First-principles data

## CuCr$_2$O$_7$ (P1, no. 1)
r2SCAN+U results
site magnetic moment (max.): 0.65 μ_B
magnetization: 0.00 T
lowest energy among non-FM spin configurations, referenced to FM: -2 meV per magnetic atom

## ordered Rb<sub>0.2</sub>Li<sub>0.8</sub>Br (Cc)
r2SCAN+rVV10 results
V/N: 27.9 Å³ per atom

## double perovskite Ba$_2$LuNbO$_6$
DD-r2SCANH with spin-orbit coupling results
calculated E$_g$: 5.33 eV

## Ba2FeN3 (Cmce)
r2SCAN meta-GGA results
V/N: 17.9 Å³ per atom

## K$_3$CuCl$_3$F$_2$ (C2/c, no. 15)
a learned potential, which relaxed it where DFT didn't results
MLIP-relaxed volume: 26.26 Å³ per atom
formation energy E$_f$ from a purely MLIP-based relaxation: -1.971 eV/atom
ML-predicted energy above hull at the ML-relaxed geometry: 175 meV/atom

## LiCu$_3$O$_4$ (Pm$\bar{3}$n, no. 223)
r2SCAN meta-GGA results
mass density: 5.71 g/cc
energy above the lowest-energy combination of other phases: 44 meV/atom
cohesive energy (E$_{coh}$): 4.06 eV/atom
density of states at the Fermi level: 0.29 per eV per atom

## CsRuSe$_2$ (Fddd, no. 70)
r2SCAN meta-GGA results
site magnetic moment (max.): 1.17 μ_B
magnetization: 0.00 T
lowest energy among non-FM spin configurations, referenced to FM: -48 meV per magnetic atom

## K$_2$Ti$_3$F$_{12}$ (I4mm, no. 107)
r2SCAN+U results
mass density: 2.80 g/cc
energy above the lowest-energy combination of other phases: 72 meV/atom